SCAN gives anti-NiAs-type niobium nitride a DOS within ~0.4 eV of E_F of 0.184 states/eV per atom. revPBE gives CsCl-type LaZn (space group No. 221) a DOS within ~0.4 eV of E_F of 0.926 states/eV per atom. DFT-PBE predicts that Fe3CoPdNi (space group Amm2) has a DOS within ~0.4 eV of E_F of 0.923 states/eV per atom, a spin polarization P close to the Fermi level of -55.33 % and a maximum spin magnetic moment on a single atom of 2.854 Bohr magnetons. DFT-PBEsol predicts that a substitutional N impurity at the C site (site 1 of 8) in C8MoSi7 (space group No. 160) (12.5% N) has a DOS within ~0.4 eV of E_F of 0.192 states/eV per atom.